Mg2CdSeS2 (010) (No. 36) by DFT-r2SCAN => surface energy σ 0.53 J/m2
AuSbAs (100) (No. 198) by DFT-r2SCAN => work function 4.75 eV
alpha-pentatantalum trisilicide (No. 140) by r²SCAN, intrinsic part, bands filled at 300 K => SHC for spin along the spin-current direction (r2SCAN) 250 ħ/e S/cm, spin Hall conductivity (r2SCAN) -984 ħ/e S/cm
Ni7Pt (No. 225) by DFT-r2SCAN => magnetic moment per atom 0.70 μB per atom